First-principles data

## a-MoO₃ vs. a-SiO₂ substrate pair (the former modeling Mo native oxide with 4.1 OH/nm², the latter with 4.1 OH/nm²), initial uptake of MoCl5 after the inhibitor butanethiol (100 Pa; a layer with a one-molecule gap in each cell wherever it stays), precursor supplied at 10 Pa
transition-state theory on optB88-vdW//r2SCAN+rVV10 (no better than guessing on published processes) results
remark: r2SCAN+rVV10 missed its lab check on sticking probabilities; first steps on ideal surfaces, not a film's selectivity; one patch of a glass that a learned potential made; the slab has a lower form; this approach missed its lab check on selectivity; uptake on SiO2 may be too low; uptake on oxidised Mo is rough
log10 of the uptake rate on oxidised Mo over that on SiO2 (250 °C): 0.0
log10 of the uptake rate on oxidised Mo over that on SiO2 (400 °C): 0.1